First-principles data

## Σ37 (610)[001] symmetric tilt grain boundary in fcc Al
PBEsol results
remark: the same calculation in r2SCAN missed its lab check
grain boundary energy per unit area: 0.561 J m-2

## (001) TB in monoclinic HfO2
HSE06 results
remark: not checked against measurements; may depend on the cell's size
grain boundary energy per unit area: 0.516 J m-2

## Σ11 (113)[1-10] symmetric tilt grain boundary in rock-salt ZrN
PBEsol results
remark: not checked against measurements
grain boundary energy per unit area: 2.552 J m-2

## (334) symmetric tilt boundary about the [1-10] axis in β-phase Sn
PBEsol results
remark: the same calculation in r2SCAN missed its lab check; a lower structure may exist; the boundary is a wide layer
grain boundary energy per unit area: 0.389 J m-2